HSE06 predicts that an ultrathin sheet of CdI2 has an ionization potential (IP) of 7.24 eV.